At the DFT (r2SCAN) level, AcAsO in Cmcm, orthorhombic shows an Ac 6d orbital occupancy per atom of 1.3, a barycentre of the filled part of the Ac 6d band referenced to the Fermi energy of -3.51 eV, an Ac 5f orbital occupancy per atom of 0.4, a barycentre of the filled part of the Ac 5f band referenced to the Fermi energy of -2.96 eV, an As 4s orbital occupancy per atom of 1.6 and a barycentre of the filled part of the As 4s band referenced to the Fermi energy of -10.60 eV.

According to r2SCAN+rVV10, Pd5SbSe2 in I4/mmm has a Se 4p orbital occupancy per atom of 4.3 and a barycentre of the filled part of the Se 4p band referenced to the Fermi energy of -3.81 eV.

According to DFT (r2SCAN), ZrCrAs2 in P-3m1 has a ħω_p (intraband, unscreened) of 3.05 eV, a lowest bare plasma energy over all polarisations of 2.19 eV, a first (lowest) plasmon energy of 18.59 eV, a solar energy absorption of an opaque layer of 50 %, a daylight transmission at 10 nm thickness of 36 % and a spectral width of the hyperbolic regime of 0.00 eV.

At the r2SCAN shifted to the HSE06 gap level, Cs2HgPb in Cmcm, orthorhombic shows a computed absorption onset relative to the band gap of 0.05 eV, a photon energy at which the direct absorption coefficient reaches 10 μm⁻¹ of 1.36 eV, an α_dir(589 nm) of 72 per μm and a theoretical maximum power conversion efficiency of a 0.5 μm thick solar cell from direct absorption of 22.3 %.

At the DFT (r2SCAN) level, CaAu11Si in C2/m, monoclinic shows a CIELAB lightness of 84, a CIELAB a* of 1, a CIE 1976 b* coordinate of 12 and a metric chroma C*ab of 12.

At the r2SCAN+rVV10 level, TlAmBr3 in Cmcm, orthorhombic shows an atomic volume of 33.8 A^3/atom.

According to r2SCAN+rVV10, CoCd4Po5 in I-4, tetragonal (remark: Two compounds that might be among its lowest competing phases, Co7Po10 (structure by analogy, space group P-1, with 34 atoms in its primitive cell) and Co19Po34 (structure by analogy, space group P-1, with 53 atoms in its primitive cell), went uncalculated, so the energy above the hull may be too low) has an energy above the convex hull of 81 meV/atom.

At the r2SCAN+U level, MgCoSi2O6 in Pbca shows an atomic volume of 10.5 A^3/atom.

According to DFT (r2SCAN), Sr2Cu6Al3 in R-3c, rhombohedral has an avg. Bader vol. (Sr) of 18.1 Å³, an avg. Bader vol. (Cu) of 20.7 Å³ and an avg. Bader vol. (Al) of 11.1 Å³.

According to r2SCAN+rVV10, Sr8Bi4OF2 in I4/mmm, tetragonal has a B0 of 43 GPa.

According to r2SCAN+U, Fe10OF19 in Amm2 has a volume magnetization μ0M of 0.032 T.

At the DFT (r2SCAN) level, NiPdSi2 in Pmc21 shows an elastic constant C11 of 202 GPa, an elastic constant C12 of 150 GPa, an elastic constant C13 of 151 GPa, an elastic constant C22 of 259 GPa, an elastic constant C23 of 107 GPa and an elastic constant C33 of 278 GPa.

At the DFT (r2SCAN) level, ordered SrMg2Ga1.5Al0.5 in P-4m2, tetragonal shows a resistivity × MFP, worst axis of 28.1 ×10⁻¹⁶ Ω m².

According to r2SCAN+rVV10, Sr4BiPI2 in P2/m, monoclinic has a Bi 6s orbital occupancy per atom of 1.8, a barycentre of the filled part of the Bi 6s band referenced to the valence band edge Ev of -9.55 eV, a Bi 6p orbital occupancy per atom of 5.0, a barycentre of the filled part of the Bi 6p band referenced to the valence band edge Ev of -0.87 eV, a P 3p orbital occupancy per atom of 5.0 and a barycentre of the filled part of the P 3p band referenced to the valence band edge Ev of -1.25 eV.

At the r2SCAN with spin–orbit coupling level, CuNbO3 in R-3c, rhombohedral shows a VB spin splitting of 0.00 meV, an α (VB spin splitting) of 0.00 eV Å, a conduction-band spin splitting Δc of 0.00 meV and a linear spin-splitting coefficient of the conduction band of 0.00 eV Å.

At the DFT (r2SCAN) level, InO(OH) in Pmn21 shows an In 5s orbital occupancy per atom of 0.6, a barycentre of the filled part of the In 5s band referenced to the valence band edge Ev of -4.53 eV, an In 5p orbital occupancy per atom of 0.7, a barycentre of the filled part of the In 5p band referenced to the valence band edge Ev of -2.85 eV, an O 2p orbital occupancy per atom of 4.9 and a barycentre of the filled part of the O 2p band referenced to the valence band edge Ev of -2.18 eV.

At the r2SCAN+rVV10 level, RbPaSe2 in R-3m, rhombohedral shows a N(EF) including spin-orbit coupling of 0.55 per eV per atom.

At the DFT (r2SCAN) level, Zr3Ni2IrAl3 in P-62m shows a resistivity × MFP, worst axis of 34.1 ×10⁻¹⁶ Ω m².

At the r2SCAN+rVV10 level, Cs2AgBr3Cl in Amm2, orthorhombic shows an energy above the convex hull of 80 meV/atom, an E_coh per atom of 2.87 eV atom⁻¹ and a theoretical density of 3.82 g cm⁻³.

At the DFT (r2SCAN) level, HfZrFeCu in F-43m, cubic shows a Hf 5d orbital occupancy per atom of 3.1, a barycentre of the filled part of the Hf 5d band referenced to the Fermi energy of -2.17 eV, a Zr 4d orbital occupancy per atom of 3.2, a barycentre of the filled part of the Zr 4d band referenced to the Fermi energy of -2.18 eV, a Fe 3d orbital occupancy per atom of 6.9 and a barycentre of the filled part of the Fe 3d band referenced to the Fermi energy of -1.66 eV.

According to DFT (r2SCAN), BaEuCu2Te2F2 in P4mm, tetragonal has a NN Eu–F separation of 2.53 angstrom, a NN Ba–F separation of 2.65 angstrom and a NN Cu–Te separation of 2.66 angstrom.

According to r2SCAN+rVV10, La5Pt2N2 in Ima2, orthorhombic has a density of electronic states at εF of 0.64 per eV per atom.

At the r2SCAN+rVV10 level, La4B2CI5 in C2/m, monoclinic shows a C-site Vzz of -3.17 ×10²¹ V/m² and a carbon electric field gradient (EFG) asymmetry parameter of 0.15.

At the DFT (r2SCAN) level, CaSc2Ga3 in P4/mmm shows a C_abs/V of a small sphere in water (400–700 nm) of 15 μm²/μm³ and a C_abs/V of a small sphere in water (700–1350 nm) of 4.7 μm²/μm³.